tetragonal MgBeTe2 (magnesium beryllium telluride) in I-42d, tetragonal by r²SCAN → r2SCAN-calculated ε_inf 5.96
GeS2 in Pmc21 by r²SCAN → r2SCAN-calculated ε_inf 5.31
tetragonal Ac1 La1 O2 Te1 in I4mm, tetragonal by r²SCAN → r2SCAN-calculated ε_inf 5.91
trigonal Ba1 Ge1 Si1 in P3m1, trigonal by r²SCAN → r2SCAN-calculated ε_inf 11.10
rhombohedral B1 Ir1 O3 in R-3c, rhombohedral by r²SCAN → r2SCAN-calculated ε_inf 6.04
Y2CF2 in P-3m1 by r²SCAN → r2SCAN-calculated ε_inf 6.11
monoclinic WO3 (tungsten oxide) in P2/c, monoclinic by r²SCAN → r2SCAN-calculated ε_inf 5.23 [measured: WO3 (P21/c): electronic permittivity 5 (300 K)]
tetragonal K2ZnSnSe4 (potassium zinc tin selenide) in I-42m, tetragonal by r²SCAN → r2SCAN-calculated ε_inf 5.27